DFT results

## beta-Si3N4, Rh_i, net spin 1 μB at charge -2 and 0 μB at charge -3
HISS results
remark: one charge is never the lowest (negative U); the same atoms are lower as another defect; such barriers missed their lab check, and real ones can be far lower
classical electron capture barrier at charge -2 from the configuration coordinate diagram: 0.00 eV
Marcus barrier for electron capture in charge state -2: 0.02 eV

## Sc3As2 (Pnma), r2SCAN structure, axes b < a < c
LAK results
G/A (ballistic) across (001): 0.157 ×10¹⁵ S/m²
G/A (ballistic) across (100): 0.128 ×10¹⁵ S/m²
G/A (ballistic) across (010): 0.349 ×10¹⁵ S/m²
G/A (ballistic) across (110): 0.313 ×10¹⁵ S/m²
G/A (ballistic) across (101): 0.140 ×10¹⁵ S/m²
G/A (ballistic) across (011): 0.340 ×10¹⁵ S/m²

## HfO2 (Pca21), V_Hf, net spin 0 μB at charge -2 and 1 μB at charge -3, in a metastable form at charge -2
DD-r²SCAN results
remark: one charge is never the lowest (negative U)
configuration coordinate displacement ΔQ for the -2/-3 transition: 7.52 amu^½ Å
max. atomic displacement, -2/-3: 0.81 Å

## zinc blende CdS, Sb_S
DD-RSH-CAM results
remark: a further charge may be stable; this method missed its lab check
q_max (stable charge states): 5 e
lowest stable charge state: -1 e

## bare Co(0001) surface, surface Co atom (bonded to 9 Co, and to Si and Cl of the adsorbate; 0.2 Å above the adsorbate-free surface's top heavy atom; one of 3 alike) beside reacted Si2Cl6 (split into Cl3Si2 (on Co) and 3 × Cl (on Co)), coverage 1.19 per nm²
r²SCAN ΔSCF on r²SCAN+rVV10 geometries results
remark: its lab check passed, but had no case like this; its calibration, in a metal, may not carry over; other products may be lower; about the mean of a spin-split line
binding energy of the Co 2p3/2 photoemission line (zero at the Fermi level, calibrated using one measured line): 778.25 eV

## Si (Fd-3m), slip by 1/2[1-10] on (111), in the shuffle set, with 10×10²⁰ free holes per cm³
PBEsol on r²SCAN geometries results
remark: not checked against measurements
unstable stacking-fault energy, also relaxed sideways: 1343 mJ/m²

## pristine Ru(0001), reaction [C3H8N]* + Hf(NMe2)4 → NMe2* + [C3H8N]Hf(NMe2)3* (Hf(NMe2)4 = tetrakis(dimethylamido)hafnium) at a full inhibitor layer of trimethylamine (bound by NMe3 → C3H8N* + ½ H2; 3.2 per nm²), 1.57 nm² cell
r²SCAN+rVV10 results
remark: not checked against measurements
ΔE, separated reactants → adsorbed products: 0.61 eV

## the gas-phase reaction ZnHF → Zn + HF
PBE0-D3(BJ) results
remark: not checked against measurements
reaction enthalpy change, ΔH_rxn (298 K): 61.3 kJ mol⁻¹
reaction entropy ΔS_r (298 K, 1 bar): 102 J/(mol K)

## gas-phase dissociative electron attachment e⁻ + SiH(NMe2) → Si(NMe2) + H⁻
ωB97M-V//ωB97X-D3(BJ) results
remark: not checked against measurements
E_th (thermochemical, 0 K): 2.50 eV

## the gas-phase reaction AlH2(MeCp) → AlH + cyclo[C(CH3)CHCH2CHCH]
optB88-vdW//PBE0-D3(BJ) results
remark: not checked against measurements
molar enthalpy of reaction at 298 K: 189.2 kJ mol⁻¹

## pristine Cu(111), reaction MoCl5 → MoCl4* + Cl* at a full inhibitor layer of acetylacetone (enol) (bound by Hacac → C5H7O2* + ½ H2; 2.7 per nm²), less one molecule per cell,, 1.48 nm² cell, gas at 10 Pa
transition-state theory on optB88-vdW//r²SCAN+rVV10 results
remark: not checked against measurements; an unconfirmed saddle; the product can fall back, so it assumes a further step that takes 1 s; with estimated vibrations
log10 of the site-normalized net reaction rate in s⁻¹ at 250 °C, with competing channels neglected: -0.1
log10 of the site-normalized net reaction rate in s⁻¹ at 400 °C, with competing channels neglected: 0.0
log10 of the site-normalized net reaction rate in s⁻¹ at 550 °C, with competing channels neglected: 0.1

## SiO2 on (001)-oriented Si, Si atom (bonded to 4 O at 1.61 to 1.63 Å; 3.0 Å from the defect's centre; 5.3 Å into the amorphous SiO2 from the interface) at a Si dangling bond (backed by three O) (charge 0; spin moment 1 μB; 3.1 Å into the amorphous SiO2 from the interface) in a stack
r²SCAN ΔSCF on HSE06 geometries results
remark: atoms' shifts narrowly missed their lab check; one small model of the interface; the mean of any spin-split line; the frozen core made Si's shifts 12% too large in test molecules; includes this model's interface dipole
Si 2p binding energy minus its mean over interior atoms of the silicon without the defect: 4.21 eV